## TiB2 [P6/mmm], Cd on Ti's site
DFT-r2SCAN results
q_Bader(Cd): 0.78 e
local magnetic moment on Cd: 0 μB
defect relaxation volume: 6.7 Å³
d_min(Cd-B): 2.44 angstrom
d_min(Cd-Ti): 3.02 angstrom

## O/Ge(100) at a coverage of 0.8 nm⁻² (substrate initially bare with p(2×2) buckled dimers), recoil ejection of GeO from the surface, collective kick of the GeO unit (shared ligands in) along the surface normal, outward, 2 Ge–Ge and 1 O–Ge bonds to the surface, Ge at −0.07 Å relative to the highest atom, 1.28 nm² cell, 0 K, one 5.461 eV trajectory
r2SCAN molecular dynamics results
GeO height at 15.89 fs relative to its initial position: 0.520 angstrom
GeO height at 36.34 fs relative to its initial position: 1.05 angstrom
GeO height at 63.34 fs relative to its initial position: 1.55 angstrom
GeO height at 90.34 fs relative to its initial position: 2.03 angstrom
GeO height at 117.34 fs relative to its initial position: 2.51 angstrom
GeO height at 156.34 fs relative to its initial position: 3.03 angstrom

## cubic boron arsenide [F-43m, cubic], Be–Si defect pair (Be_B–Si_B), charge 0, atom: Be with 4 As at 2.13 Å, part of the defect
HSE06 ΔSCF on r2SCAN geometries results
remark: such values missed their lab check, which had only other elements; one k-point can split like atoms by about 0.3 eV
ΔEB(Be 1s) relative to Be_B (q = -1): 0.51 eV

## pristine (111) facet of Pt, ordered monolayer of the alkyne C6H10 (R-C≡CH → RCC* + ½ H2, R = butyl), grafting density 4.28 molecules/nm², 2 per simulation cell
rev-vdW-DF2 results
remark: includes a rearrangement of the surface
count of tail torsion angles in the gauche state: 0 per cell
mean number of adsorbate–substrate bonds: 4.5 per molecule
mean bonding distance between carbon in the molecule and platinum in the surface: 2.08 angstrom

## Cu [Fm-3m], solute Mg on the (111) surface, unreconstructed, with the B step (close-packed, with a triangular microfacet), on the vicinal (332) surface with terraces 11.7 Å wide, one Mg per 7.6 Å of step, with Mg in place of a top-layer Cu atom at the step's foot
DFT-PBEsol results
remark: converged only to about 0.04 eV
WF shift vs. the pristine surface: 0.06 eV

## HfS2 (P-3m1) with 2.08% of the Hf sites occupied by Ta (3.1×10²⁰ cm⁻³), layered bulk, neutral dopants in a periodic supercell, undoped r2SCAN+rVV10 lattice parameters, without SOC
TASK on r2SCAN+rVV10 geometries results
remark: not checked against measurements
ΔE_VBM (doped minus undoped, host cores aligned): 0.000 eV
fraction of spectral weight preserved at the valence band edge: 100 %
Ta character of the VBM: 0.0 %
minority-spin VBM minus majority-spin VBM: 0.001 eV
change in CBM energy due to doping, with the host atom cores as reference: -0.032 eV
Bloch spectral weight of the CB edge: 61 %

## amorphous In-Ga-Zn-O (In:Ga:Zn = 3:2:1), O atom (bonded to 3 Ga at 1.86 to 1.87 Å), quenched sample no. 5, free of defects
DFT-r2SCAN results
remark: such values missed their lab check; a learned potential made the glass
oxygen-17 quadrupolar coupling C_Q: 5.63 MHz
quadrupole asymmetry parameter η: 0.50

## amorphous In-Ga oxide (In:Ga = 1:2), Ga atom (bonded to 4 O; 3.72 Å from the defect) at interstitial H (charge +1; as a hydroxyl; nearest metals Ga at 2.5 Å, Ga at 2.7 Å, Ga at 2.7 Å, In at 2.7 Å and Ga at 3.3 Å)
DFT-r2SCAN results
remark: not checked against measurements; a learned potential made the glass; without the cell's charged background, about 0.2 eV higher per unit of positive charge; with the core hole its sign may differ
initial-state gallium 1s core-electron binding energy minus its mean value in the film without defects: 0.03 eV
initial-state chemical shift of the Ga 1s XPS binding energy from the same atom's defect-free value: 0.04 eV

## initially bare diamond(100), with symmetric dimers (2×1), after adsorbing 1.0 HCl per nm², simulation cell with a 1.01 nm² cross-section parallel to the surface
r2SCAN+rVV10 results
remark: r2SCAN+rVV10's magnetism here may be an artefact
number of back bonds broken in the simulation cell: 0

## nitrided SiO2 on the polar faces of 4H-SiC, O atom (bonded to 2 Si at 1.59 to 1.70 Å with an angle of 134°; 1.8 Å from the defect's centre; 2.1 Å into the amorphous SiO2 from the interface at the C face (000-1) of 4H-SiC) at an O vacancy (charge +2; 1.5 Å into the amorphous SiO2 from the interface at the C face (000-1) of 4H-SiC) in a stack
r2SCAN ΔSCF on HSE06 geometries results
remark: atoms' shifts narrowly missed their lab check; one small model of the interface; a final state kept from drawing electrons into an empty level
O 1s core-level shift (CLS) referenced to the same atom in the defect-free cell: 2.09 eV

## regular Al–O bond near the a-Al2O3/monolayer MoS2 interface, 2.1 Å into the amorphous Al2O3 from interface 1, total charge 0, reaction: among the atoms of Al-O + HF, a step that breaks Al-O, Al-O, Al-O and O-H and forms Al-O, Al-O and O-H
HISS results
remark: one path at one site in one model; may include a change elsewhere in the stack; not checked against measurements
EIS − E(site⁰) − E(HF, gas): 0.12 eV
energy of the reaction-path end point relative to the neutral site and HF at infinite separation: -0.24 eV

## amorphous In-Ga-Zn oxide (In:Ga:Zn = 2:3:1), O atom (bonded to 1 In, 1 Ga and 1 Zn at 1.90 to 2.09 Å), defect-free, quenched sample 6
DFT-r2SCAN results
remark: such values missed their lab check; a learned potential made the glass
oxygen-17 quadrupolar coupling C_Q: 3.72 MHz
quadrupole asymmetry parameter η: 0.09

## ZnS(110) (B3 structure) with a partially dissociated H2S layer (1:1 with surface Zn, one-third present as SH + H), band of the S-H stretch of hydrogen-bonded SH2 bonded to Zn (one mode per cell) at the reacting site before the step S-H* + SiMe3(NMe2) → S-SiMe3* + HNMe2, cell covering 1.2 square nanometres
DFT-PBEsol results
remark: not checked against measurements
IR intensity per cell with the field normal to the surface: 40 km/mol

## gaseous W(CO)5(py), name: pentacarbonyl(pyridine)tungsten
binary-encounter-Bethe (BEB) theory on Hartree-Fock orbitals with an ωB97M-V threshold results
remark: not checked against measurements; its ionization threshold is unsure
electron-impact TICS at 50 eV: 27.1 Å²
electron-impact TICS at 70 eV: 29.5 Å²
electron-impact TICS at 100 eV: 29.6 Å²
electron-impact TICS at 200 eV: 24.5 Å²
electron-impact TICS at 500 eV: 14.9 Å²
electron-impact TICS at 1000 eV: 9.20 Å²

## gaseous Pd(MeCp)(allyl), name: (allyl)(methylcyclopentadienyl)palladium
binary-encounter-Bethe (BEB) theory on Hartree-Fock orbitals with an ωB97M-V threshold results
remark: not checked against measurements
electron-impact TICS at 8 eV: 0.306 Å²
electron-impact TICS at 10 eV: 1.36 Å²
electron-impact TICS at 12 eV: 2.44 Å²
electron-impact TICS at 15 eV: 4.84 Å²
electron-impact TICS at 20 eV: 10.1 Å²
electron-impact TICS at 30 eV: 18.0 Å²

## corundum (alumina), Mg–N defect pair (Mg_Al–N_O), charge -1, spin 1/2, about C1 symmetry, nucleus: N with 3 Al at 1.86 to 1.96 Å and 1 Mg at 2.18 Å, part of the defect and with the most spin
DD-PBE0 on HSE06 geometries results
¹⁴N isotropic hyperfine coupling constant: 20.5 MHz
¹⁴N dipolar HFCC A_dip (A∥ = A_iso + 2A_dip): 39.3 MHz
e²Qq/h (¹⁴N): 6.34 MHz
net spin within the atom's Voronoi cell: 0.851 electrons